ordered InP0.5Sb0.5 (P3m1), (11-20) facet, 8.9 Å thick by DFT-PBE => surface energy 0.29 J/m²
orthorhombic perovskite MgGeO3, (001) facet, 9.9 Å thick by rigid-ion Morse (force field) => surface energy 1.99 J/m²
TiW intermetallic (Cmmm), (100) facet, 9.4 Å thick by r2SCAN+SOC (remark: doubtful: it includes the strain energy of another functional's geometry) => surface energy 2.85 J/m²
Zr2Ga intermetallic (I4/mcm), (100) facet, 9.9 Å thick by DFT-PBEsol => surface energy 2.22 J/m²
NiFe intermetallic (C2/m), (001) facet, 8.5 Å thick by MACE-MPA-0 (machine-learned potential) => surface energy 2.73 J/m²
Bi3SbSe3Te3 (Cm), (010) facet, 8.5 Å thick by SCAN (remark: doubtful: it includes the strain energy of another functional's geometry) => surface energy 0.35 J/m²
AlIn2NP2 (P3m1), (11-20) facet, 5.8 Å thick by DFT-PBEsol => surface energy 0.82 J/m²
Al3PAs2 (Imm2), (010) surface, 6.0 Å film by DFT-PBE => surface energy 0.78 J/m²
corundum-type In2O3 (R-3c), (10-11) facet, 9.2 Å thick by AM05 => surface energy 1.50 J/m²
MoTiGe2Si2 (C2), (100) facet, 4.2 Å thick by vdW-DF-cx (remark: doubtful: it includes the strain energy of another functional's geometry) => surface energy 1.61 J/m²
NaCl-type CsCl, (110) facet, 7.5 Å thick by DFT-PBE => surface energy 0.19 J/m²
α-NiS (P63/mmc), (11-20) surface, 8.5 Å film by DFT-r2SCAN => surface energy 0.56 J/m²